{"formula": "Cu4GeHg2S8Sn", "sg": "Amm2", "xc": "PBEsol0", "remark": "doubtful: it includes the strain energy of another functional's geometry", "alloy formation enthalpy from the I-42m parent compounds Cu2HgSnS4 and Cu2HgGeS4 [meV atom⁻¹]": 4.373}